First-principles data

| compound | system | method | remark | result |
|---|---|---|---|---|
| substitutional B on one Si site 0.4 Å below the Si-terminated ZrSi2(021) surface | axes c < a < b, B relaxes off the site | RPBE on rescaled rev-vdW-DF2 geometries | the same calculation in rev-vdW-DF2 missed its lab check on pure metals | substitution energy (B taken from gaseous BH3 minus 3/2 H2, Si returned to solid Si) 0.39 eV; segregation energy (from the like site 5.3 Å deep, negative if this site is favored) -0.63 eV |
| Si/Ti-terminated C54-TiSi2(131) with one Ti atom at 2.8 Å depth replaced by O | lattice parameters a < b < c, O moves off the lattice site on relaxation | rev-vdW-DF2 | this method missed its lab check on pure metals | substitution energy (O taken from gaseous H2O minus H2, Ti returned to solid Ti) 3.19 eV; segregation energy (from the like site 4.6 Å deep, negative if this site is favored) -0.10 eV |
| one I atom filling a single Ir vacancy 3.5 Å beneath the Si-terminated (011) facet of IrSi | crystal axes b, a, c in order of increasing length | BEEF-vdW on rescaled rev-vdW-DF2 geometries | the same calculation in rev-vdW-DF2 missed its lab check on pure metals; a whole plane shifted sideways, so it may depend on the slab's size; metastable, as a structure with a displaced host atom lies lower | substitution energy (I taken from gaseous HI minus ½ H2, Ir returned to solid Ir) 4.77 eV |
| Si-terminated NbSi2(10-12) slab with one Cl atom substituted for Si in its uppermost atomic plane | Cl displaced from the lattice site after relaxation | r²SCAN+rVV10 on rescaled rev-vdW-DF2 geometries | the same calculation in rev-vdW-DF2 missed its lab check on pure metals | substitution energy (Cl taken from gaseous HCl minus ½ H2, Si returned to solid Si) -1.07 eV; segregation energy (from the like site 4.1 Å deep, negative if this site is favored) -3.96 eV |
| one silver atom replacing a host atom 4.0 Å beneath the (0001) face of ferromagnetic cobalt | - | BEEF-vdW on rescaled rev-vdW-DF2 geometries | the same calculation in rev-vdW-DF2 missed its lab check on pure metals | substitution energy (Ag taken from solid Ag, Co returned to ferromagnetic solid Co) 1.70 eV |
| Sb in place of one Si atom in the top plane of the Ni/Si-terminated NiSi(111) surface | axes b < a < c | RPBE on rescaled rev-vdW-DF2 geometries | the same calculation in rev-vdW-DF2 missed its lab check on pure metals | substitution energy (Sb taken from gaseous SbH3 minus 3/2 H2, Si returned to solid Si) -1.62 eV; segregation energy (from the like site 4.9 Å deep, negative if this site is favored) -2.05 eV |
| single Ag dopant replacing a host atom 2.2 Å under the Ir(111) surface | - | RPBE on rescaled rev-vdW-DF2 geometries | the same calculation in rev-vdW-DF2 missed its lab check on pure metals | substitution energy (Ag taken from solid Ag, Ir returned to solid Ir) 1.52 eV; segregation energy (from the like site 4.4 Å deep, negative if this site is favored) -0.10 eV |
| As in place of one Ni atom in the top plane of the ferromagnetic Ni(111) surface | - | RPBE on rescaled rev-vdW-DF2 geometries | the same calculation in rev-vdW-DF2 missed its lab check on pure metals | substitution energy (As taken from gaseous AsH3 minus 3/2 H2, Ni returned to ferromagnetic solid Ni) -1.86 eV; segregation energy (from the like site 4.0 Å deep, negative if this site is favored) -1.11 eV |
| Zn_Rh substitutional defect 0.5 Å beneath the Si-terminated MnP-type RhSi(011) surface | axis convention b < a < c | r²SCAN+rVV10 on rescaled rev-vdW-DF2 geometries | the same calculation in rev-vdW-DF2 missed its lab check on pure metals | substitution energy (Zn taken from solid Zn, Rh returned to solid Rh) 1.64 eV; segregation energy (from the like site 3.3 Å deep, negative if this site is favored) -0.29 eV |
| W in place of one Mo atom 0.7 Å below the Mo(111) surface | - | BEEF-vdW on rescaled rev-vdW-DF2 geometries | the same calculation in rev-vdW-DF2 missed its lab check on pure metals | substitution energy (W taken from solid W, Mo returned to solid Mo) 0.13 eV; segregation energy (from the like site 5.2 Å deep, negative if this site is favored) 0.11 eV |
| Au_Ta substitutional defect in amorphous TaC | arithmetic mean over sites | RPBE on r²SCAN geometries | not checked against measurements; a learned potential made the glass | substitution energy (against bulk Au and bulk Ta) 3.17 eV |
| single O dopant replacing a host atom 3.9 Å under the Pd(100) surface | O displaced from the lattice site after relaxation | RPBE on rescaled rev-vdW-DF2 geometries | the same calculation in rev-vdW-DF2 missed its lab check on pure metals | substitution energy (O taken from gaseous H2O minus H2, Pd returned to solid Pd) 3.50 eV |
| Sb in place of one Al atom 2.4 Å below the Al(111) surface | - | rev-vdW-DF2 | this method missed its lab check on pure metals | substitution energy (Sb taken from gaseous SbH3 minus 3/2 H2, Al returned to solid Al) -0.56 eV; segregation energy (from the like site 4.7 Å deep, negative if this site is favored) -0.10 eV |
| F in place of one Mo atom 4.1 Å below the Si-terminated Mo3Si(110) surface | - | BEEF-vdW on rescaled rev-vdW-DF2 geometries | the same calculation in rev-vdW-DF2 missed its lab check on pure metals | substitution energy (F taken from gaseous HF minus ½ H2, Mo returned to solid Mo) 3.46 eV |
| single O-for-Ti substitution 0.8 Å under the mixed Si–Ti termination of TiSi(210) | axes b < c < a, O relaxes off the site | rev-vdW-DF2 | this method missed its lab check on pure metals; metastable, as the impurity lies over 1 eV lower away from the site | substitution energy (O taken from gaseous H2O minus H2, Ti returned to solid Ti) 2.19 eV; segregation energy (from the like site 5.1 Å deep, negative if this site is favored) -0.97 eV |
| B in place of one Al atom in the top plane of the Al-terminated γ-TiAl(110) surface | indices of the four-atom cell | RPBE on rescaled rev-vdW-DF2 geometries | the same calculation in rev-vdW-DF2 missed its lab check on pure metals | substitution energy (B taken from gaseous BH3 minus 3/2 H2, Al returned to solid Al) 0.21 eV; segregation energy (from the like site 5.5 Å deep, negative if this site is favored) -0.66 eV |
| N in place of one Cu atom 2.1 Å below the Cu(111) surface | N relaxes off the site | BEEF-vdW on rescaled rev-vdW-DF2 geometries | the same calculation in rev-vdW-DF2 missed its lab check on pure metals | substitution energy (N taken from gaseous NH3 minus 3/2 H2, Cu returned to solid Cu) 3.33 eV; segregation energy (from the like site 4.1 Å deep, negative if this site is favored) -0.22 eV |
| Ru in place of one Si atom 0.6 Å below the Si-terminated hexagonal MoSi2(10-11) surface | - | r²SCAN+rVV10 on rescaled rev-vdW-DF2 geometries | the same calculation in rev-vdW-DF2 missed its lab check on pure metals | substitution energy (Ru taken from solid Ru, Si returned to solid Si) 1.48 eV; segregation energy (from the like site 4.5 Å deep, negative if this site is favored) -0.81 eV |
| Ir on Ni's site in amorphous Ni55W45 | mean over sites | DFT-r2SCAN | not checked against measurements; a learned potential made the glass | substitution energy (against bulk Ir and bulk Ni) -0.26 eV |
| single O-for-Ta substitution 0.9 Å deep in the N-terminated ε-TaN(10-11) slab | O displaced from the lattice site after relaxation | r²SCAN+rVV10 on rescaled rev-vdW-DF2 geometries | the same calculation in rev-vdW-DF2 missed its lab check on pure metals; a host atom moved far off its site; metastable, as the impurity lies over 1 eV lower away from the site | substitution energy (O taken from gaseous H2O minus H2, Ta returned to solid Ta) 2.54 eV |
| N substituting for one Al atom at a depth of 4.3 Å in Al/Rh-terminated RhAl(110) | N displaced from the lattice site after relaxation | BEEF-vdW on rescaled rev-vdW-DF2 geometries | the same calculation in rev-vdW-DF2 missed its lab check on pure metals | substitution energy (N taken from gaseous NH3 minus 3/2 H2, Al returned to solid Al) 5.85 eV |
| Ag_Ta in the outermost atomic layer of Ta(110) | - | RPBE on rescaled rev-vdW-DF2 geometries | the same calculation in rev-vdW-DF2 missed its lab check on pure metals | substitution energy (Ag taken from solid Ag, Ta returned to solid Ta) -0.03 eV; segregation energy (from the like site 4.6 Å deep, negative if this site is favored) -0.81 eV |
| Si-terminated NiSi2(111) slab with one Nb atom substituted for Si in its uppermost atomic plane | Nb displaced from the lattice site after relaxation | r²SCAN+rVV10 on rescaled rev-vdW-DF2 geometries | the same calculation in rev-vdW-DF2 missed its lab check on pure metals | substitution energy (Nb taken from solid Nb, Si returned to solid Si) 0.79 eV; segregation energy (from the like site 4.6 Å deep, negative if this site is favored) -0.07 eV |
| Mg in place of one Al atom in the top plane of the Al-terminated θ-CuAl2(001) surface | - | r²SCAN+rVV10 on rescaled rev-vdW-DF2 geometries | the same calculation in rev-vdW-DF2 missed its lab check on pure metals; run without spin, though it may be magnetic | substitution energy (Mg taken from solid Mg, Al returned to solid Al) -0.28 eV; segregation energy (from the like site 4.7 Å deep, negative if this site is favored) -0.38 eV |